Simulation summary

r2SCAN run on ordered Ba0.5Sr0.5In0.25Ga0.75Al [I4mm] finished: volume per atom = 27.4 Å³ per atom
PBEsol run on barium titanium oxide (Ba3Ti2O7) [Fmm2], -0.75% uniaxial strain along [010] finished: calculated direct band gap = 2.387 eV
MS1 run on beryllium cadmium oxide (BeCd2O3) [Imm2], -1.6% biaxial strain in the (001) plane finished: strain energy E_s = 2.474 meV atom⁻¹, average in-plane stress (tensile positive) = -1.893 GPa
vdW-DF-cx+U run on MnIn2S2Se2 [P1] finished: largest local spin magnetic moment μ_spin = 4.550 μ_B